Calculated properties

With GGA-PBEsol, we obtain for hexagonal CuIn (No. 194) (+3% uniaxial strain along [1-100]) a DOS near EF (about ±0.2 eV) of 0.424 states/eV per atom, a Fermi velocity averaged over the Fermi surface of 10.39 10⁵ m/s, an elastic strain energy of 1.550 meV atom⁻¹ and a uniaxial tensile stress (negative in compression) of 1.127 GPa. With HSE06 hybrid DFT, we obtain for orthorhombic NbP (niobium monophosphide) (No. 62) (on the lattice of WP) a DOS near EF (about ±0.2 eV) of 0.233 states/eV per atom. With r2SCAN meta-GGA, we obtain for Ta4Mo (R-3m) a DOS near EF (about ±0.2 eV) of 1.036 states/eV per atom. Calculations on WMoO4 (Cmmm) (-1.5% uniaxial strain along [001]) with r2SCAN meta-GGA yield a DOS near EF (about ±0.2 eV) of 0.270 states/eV per atom, a free-carrier plasma energy averaged over all directions of 4.042 eV, a ρ × λ (directional average) of 16.85 10⁻¹⁶ Ω m², an elastic strain energy of 3.192 meV atom⁻¹ and a uniaxial tensile stress (negative in compression) of -6.632 GPa. Calculations on V2WMo (Fm-3m) (at 3 GPa) with DFT-LDA yield a DOS near EF (about ±0.2 eV) of 0.643 states/eV per atom and a Fermi velocity averaged over the Fermi surface of 6.865 10⁵ m/s. Calculations on tetragonal NbVMo2 (No. 123) with r²SCAN+rVV10 yield a DOS near EF (about ±0.2 eV) of 0.661 states/eV per atom and a Fermi velocity averaged over the Fermi surface of 6.834 10⁵ m/s. Calculations on monoclinic SrPtAs2 (No. 10) with HISS yield a DOS near EF (about ±0.2 eV) of 0.070 states/eV per atom, a VRH shear modulus G of 33.44 GPa, an E_VRH of 85.85 GPa, a VRH Poisson's ratio of 0.284, a polycrystalline longitudinal sound velocity of 3.811 km/s and a polycrystalline transverse sound velocity of 2.094 km/s. With r2SCAN meta-GGA, we obtain for Mn2B2Si (Cmmm) (-1.6% biaxial strain in the (001) plane) a DOS near EF (about ±0.2 eV) of 0.366 states/eV per atom, an elastic strain energy of 9.514 meV atom⁻¹ and an average of the two in-plane principal stresses (tension taken as positive) of -11.61 GPa. With HSEsol+SOC, we obtain for trigonal TiNbNi2Zn2 (No. 164) a DOS near EF (about ±0.2 eV) of 0.346 states/eV per atom. With BLYP, we obtain for monoclinic Zr2NiPb (No. 11) a DOS near EF (about ±0.2 eV) of 1.107 states/eV per atom. With r²SCAN+SOC, we obtain for Sr2BaAl (P4mm) a DOS near EF (about ±0.2 eV) of 0.777 states/eV per atom and a Fermi velocity averaged over the Fermi surface of 3.144 10⁵ m/s. Calculations on cubic Cu2As (No. 225) (on the lattice of Rh2As) with HSE12 yield a DOS near EF (about ±0.2 eV) of 0.280 states/eV per atom and a Fermi velocity averaged over the Fermi surface of 11.30 10⁵ m/s.